one HF molecule on free-standing monolayer h-BN with a ten-atom hole (two fused rings) whose 8 rim atoms each carry one H (saddle-point configuration for permeation, upper denotes one of the optimized defect's two different faces) was studied in r2SCAN+rVV10, where its highest harmonic vibrational frequency of the guest (sheet fixed) equals 3784 cm⁻¹, its 2nd highest harmonic vibrational frequency of the guest (sheet fixed) equals 454 cm⁻¹, its guest harmonic frequency ω (mode 3 in descending order, sheet held stationary) equals 192 cm⁻¹ and its 4th highest harmonic vibrational frequency of the guest with the sheet fixed equals 145 cm⁻¹. Within ωB97X-D3(BJ), gaseous ZnCl2 (name: zinc dichloride) is found to have a zero point energy (ZPE) of 0.068 eV.